Compound, Case, Functional, Remark, Result
an α-In2Se3-type monolayer of Ga2Se3, "at +1% biaxial strain, uniform polarization reversal at fixed lattice, starting with the fourfold metal below and sixfold above, s is the path length over all atoms", r2SCAN+rVV10, not checked against measurements, energy relative to the start at s = 0.29 Å 4.6 meV per 5-atom cell; energy relative to the start at s = 0.5 Å 11.3 meV per 5-atom cell; energy relative to the start at s = 0.74 Å 20.8 meV per 5-atom cell; energy relative to the start at s = 0.98 Å 28.6 meV per 5-atom cell; energy relative to the start at s = 1.23 Å 30.8 meV per 5-atom cell; energy relative to the start at s = 1.59 Å 26.5 meV per 5-atom cell
"β-Si3N4(0001) (6.0 NH2/nm², 6.0 NH/nm²)", "C atom (in C10H24N3W; bonded to 3 H and N; one of 2 alike) of the adsorbed product of the step N-H* + W(NtBu)2(NMe2)2 → N-W(NtBu)2(NMe2)* + HNMe2, adsorbed at a surface density of 0.67 × 10¹⁴ per cm²", r2SCAN+rVV10, the product may have lower forms, shortest C-H bond distance 1.09 Å; distance from C to its farthest bonded H neighbor 1.10 Å; bonded C–N distance 1.45 Å; height above the topmost non-hydrogen atom of the adsorbate-free surface 2.8 Å
MoPt2-type Ni2V, "(011)-oriented single crystal, current direction [100], completely diffuse boundary scattering at the surfaces", r2SCAN + a Boltzmann size-effect model, not checked against measurements; its bulk resistivity comes from a calculation that missed its lab check, thin-film resistivity at 295 K and 5 nm thickness 13.3 micro-ohm cm; thin-film resistivity at 295 K and 10 nm thickness 11.2 micro-ohm cm; thin-film resistivity at 295 K and 20 nm thickness 10.1 micro-ohm cm
ligand redistribution Nb(CH3)3Cl2(g) + AlH3(g) → NbH(CH3)3Cl(g) + AlH2Cl(g), -, PBE0-D3(BJ)//ωB97X-D3(BJ), not checked against measurements, reaction enthalpy ΔH_r (298 K) 1.9 kJ mol⁻¹